DFT results

compound & space group & case & theory & near-Fermi-level density of states (DOS, window half-width ≈ 0.2 eV) [states/eV per atom] \\
\hline
Hf3N2 & R-3c & (10-11) surface, 4.6 Å film & DFT-LDA & 0.478 \\
Ta4PtNi & - & (101) film, about 8 Å thick, with Cu for the outermost Ni & HSE06 hybrid DFT & 0.687 \\